crystal	space group	system	functional	remark	result
wurtzite AlN	P63mc	S on N's site next to a vacancy of N, in its lowest form at each charge	DFT-HSE06	not checked against measurements	transition level above the valence band top at a hydrostatic volume change of -1.5% (0/-1) 4.947 eV; transition level above the valence band top at a hydrostatic volume change of +1.5% (0/-1) 4.899 eV; transition level above the valence band top at -2% biaxial strain in the (001) plane (0/-1) 5.104 eV; transition level above the valence band top at +2% biaxial strain in the (001) plane (0/-1) 4.734 eV; transition level above the valence band top at -1% strain under uniaxial stress along [100] in the most favourable orientation (0/-1) 4.957 eV; transition level above the valence band top at +1% strain under uniaxial stress along [100] in the most favourable orientation (0/-1) 4.887 eV
o-HfO2	#29	La(Hf)–Ta(Hf), lowest formation energy configuration for each q	DFT-HSE06	the supercell may bias an open shell's anisotropy; its two charges lie on unlike sites or axes; not checked against measurements	transition level above the valence band top at a hydrostatic volume change of -1.5% (0/-1) 4.852 eV; transition level above the valence band top at a hydrostatic volume change of +1.5% (0/-1) 4.773 eV; transition level above the valence band top at -2% biaxial strain in the (001) plane (0/-1) 4.865 eV; transition level above the valence band top at +2% biaxial strain in the (001) plane (0/-1) 4.790 eV; transition level above the valence band top at -1% strain under uniaxial stress along [100] (0/-1) 4.795 eV; transition level above the valence band top at +1% strain under uniaxial stress along [100] (0/-1) 4.817 eV
wurtzite GaN	#186	Sc(Ga)–H(i), lowest formation energy configuration for each q	DFT-HSE06	not checked against measurements	transition level above the valence band top at a hydrostatic volume change of -1.5% (+1/-1) 2.767 eV; transition level above the valence band top at a hydrostatic volume change of +1.5% (+1/-1) 2.755 eV; transition level above the valence band top at -2% biaxial strain in the (001) plane (+1/-1) 2.681 eV; transition level above the valence band top at +2% biaxial strain in the (001) plane (+1/-1) 2.691 eV; transition level above the valence band top at -1% strain under uniaxial stress along [100] in the most favourable orientation (+1/-1) 2.713 eV; transition level above the valence band top at +1% strain under uniaxial stress along [100] in the most favourable orientation (+1/-1) 2.744 eV
α-Al2O3	#167	Zr(Al)–Zr(Al), lowest formation energy configuration for each q	DFT-HSE06	the spin is unsure; the supercell may bias an open shell's anisotropy; not checked against measurements	transition level above the valence band top at a hydrostatic volume change of -1.5% (+1/0) 5.600 eV; transition level above the valence band top at a hydrostatic volume change of +1.5% (+1/0) 5.551 eV; transition level above the valence band top at -2% biaxial strain in the (001) plane (+1/0) 5.625 eV; transition level above the valence band top at +2% biaxial strain in the (001) plane (+1/0) 5.302 eV; transition level above the valence band top at -1% strain under uniaxial stress along [100] in the most favourable orientation (+1/0) 5.584 eV; transition level above the valence band top at +1% strain under uniaxial stress along [100] in the most favourable orientation (+1/0) 5.527 eV